W₂CaBaO₈ [I4̄, tetragonal] by mBJ (remark: doubtful) → electron effective mass 3.53 m0
YCuSSe [Cmm2] by PBEsol → electron effective mass 0.30 m0
Cs2OsO2F4 [C2/m] by TPSS (remark: doubtful) → electron effective mass 4.31 m0
CdMgO₂ [I4̄2d, tetragonal] by AK13 → electron effective mass 0.40 m0
MgCd2ZnSe4 [P-42m] by EV93 → electron effective mass 0.16 m0
TiSc₂CaO₆ [R3̄, rhombohedral] by r2SCAN (remark: doubtful) → electron effective mass 3.60 m0
LaBrI₂ [Cmcm, orthorhombic] by rVV10 → electron effective mass 1.86 m0
Fr₂AsOCl₄F [I4mm, tetragonal] by r2SCAN+D3(BJ) → electron effective mass 0.88 m0
ZnPbNa₂F₆ [Fm3̄m, cubic] by TASK → electron effective mass 0.71 m0
Al2Si2S5O [Cm] by AM05 (remark: doubtful) → electron effective mass 0.59 m0
HgSb₂S₂Cl₂ [C2/m, monoclinic] by r2SCAN → electron effective mass 0.27 m0
LiGeP [P3m1, trigonal] by r2SCAN-L → electron effective mass 0.39 m0
RbHg2InSe4 [I222] by PBEsol → electron effective mass 0.26 m0
TlCuAgInCl6 [R3] by PBEsol → electron effective mass 0.50 m0
As2Se5 [Fdd2] by r2SCAN (remark: doubtful) → electron effective mass 1.17 m0
GaAl2In2BAs6 [Cm] by r2SCAN → electron effective mass 0.09 m0